Calculated properties

[MACE-MPA-0 (machine-learned potential)] AgAuK2P2Rb2 (space group Pm, no. 6), (010) in-plane biaxial strain of -1.5%: volume per atom = 30 A^3/atom